LiAlAsCl7 (P63mc) / r2SCAN+D4 / ρ 2.21 g/cm^3 / energy relative to the most stable decomposition products 48 meV/atom
BiCdWO4(AsO4) (I-4, no. 82) / HSE / E_form -1.56 eV atom⁻¹
PtAu3 (R-3m) / r²SCAN / cell volume per atom 16.9 Å³/atom
BaBe5P4 (I-4m2) / r²SCAN / net spin moment 0.00 μ_B/atom